At the ωB97X-D3(BJ) level, gaseous Si2H6⁻ (doublet, anion of: disilane) (remark: the ion is at best metastable) shows a highest Hirshfeld spin population ρ_spin of an individual monatomic H ligand on the central Si of 0.11 and a spin population on the SiH3 fragment from Hirshfeld analysis of 0.50.